Formula; Space group; Case; Theory; A_iso(¹³C) [MHz]; Axial component b of the carbon-13 hyperfine tensor (A∥ = a + 2b) [MHz]; Spin-up minus spin-down electron count in the atom's Voronoi cell [electrons]
4H-silicon carbide; #186; Ag replacing Si, 4H polytype, charge -1, spin 1, on the hexagonal site of Si, about C3v symmetry, nucleus: C with 3 Si at 1.83 to 1.84 Å and 1 Ag at 2.14 Å, with the most spin, mean of 3 alike; PBEsol on HSE06 geometries; 14.5; 14.2; 0.325